Formula	Symmetry	Case	Theory	Remark	E<sub>form</sub> [eV/atom]
monoclinic ordered Ga<sub>0.5</sub>Al<sub>0.25</sub>In<sub>0.25</sub>As<sub>0.5</sub>Sb<sub>0.5</sub>	Pm	m/n superlattice, m = 2, n = 2	PBE	doubtful: it includes the strain energy of another functional's geometry	-0.23
tetragonal ordered Mo<sub>0.5</sub>W<sub>0.5</sub>O<sub>3</sub>	P4mm	m/n superlattice, m = 1, n = 1	LDA	doubtful: it includes the strain energy of another functional's geometry	-2.35
InAlN2	P3m1	-	PET-OMAD-S (machine-learned potential)	-	-0.65
orthorhombic ZrTi<sub>2</sub>VGe<sub>4</sub>	Pmmm	-	PET-OMAD-S (machine-learned potential)	-	-0.45